Computed values

PBEsol run on ScAg2, (100) film, thickness ≈ 7 Å, Hg substituted for the outermost Ag finished: vacuum work function = 4.03 eV
PBEsol run on Mn2RuPtP2 in Pmn2_1 finished: average DOS within approximately ±0.4 eV of the Fermi level = 0.445 states/eV per atom, degree of spin polarisation around E_F = -21.93 %, largest single-site spin moment (m_max) = 2.934 μ_B
PET-MAD-S 1.6 (machine-learned potential) run on ScGaAlInO6 in R3, neutral aluminum-on-indium antisite defect (AlIn), relative to the pure elements, supercell of 40 atoms finished: formation energy = -3.12 eV
PBE run on FeB-type HfSi in Pnma, (010) surface, 3.8 Å film (remark: doubtful) finished: vacuum work function = 4.08 eV
WC run on MgLuLi2 in Fm-3m, (110) facet, film thickness 7.5 Å finished: theoretical band gap = 0.00 eV
SevenNet-l3i5 (machine-learned potential) run on Fe3Co2Ni3 in P-4m2 finished: K_0 = 200 GPa
PBEsol run on MgGeO3, (100) film, roughly 11 angstroms thick, using the ordered phase's crystallographic axes, outermost oxygen atoms replaced by selenium (remark: doubtful) finished: average DOS within approximately ±0.2 eV of the Fermi level = 0.114 states/eV per atom
SCAN run on zinc-blende InSb, (110) facet, film thickness 13.9 Å finished: ionisation energy = 4.60 eV [measured: ionisation energy = 4.77 eV (single crystal, (110) face, 300 K, p-type, 5e14 cm-3, photoelectric emission)]
PET-OMat-S (machine-learned potential) run on Ta2Ga3 in P4/m finished: K_0 = 136 GPa
PBE run on ZrTiSi2N4O2 in P1 finished: formation energy from the elements = -1.74 eV per atom
revPBE run on R-Nb2O5, (100) facet, film thickness 12.9 Å finished: ionisation energy = 5.52 eV [measured: Nb2O5 (phase not stated): ionisation energy = 7.79 eV]
MS2 run on Ga8Se5S3 in P1, bromine-on-sulfur substitution (BrS) (site 2 of 3), 1 out of 6 (remark: doubtful: it includes the strain energy of another functional's geometry) finished: substitution energy = 1.36 eV
PBEsol run on HfNbAlC in P-3m1, neutral hafnium-on-niobium antisite defect (HfNb), relative to the pure elements, supercell of 32 atoms finished: formation energy = -0.36 eV
PBE run on ZrTiN2 in R-3m, (10-10) surface, 4.5 Å film finished: average DOS within approximately ±0.2 eV of the Fermi level = 0.494 states/eV per atom
PBE+D3(BJ) run on CuSn3O4, sheet finished: theoretical band gap = 0.00 eV
PET-OMat-S (machine-learned potential) run on Si2CGe in Cm finished: formation energy from the elements = 0.18 eV per atom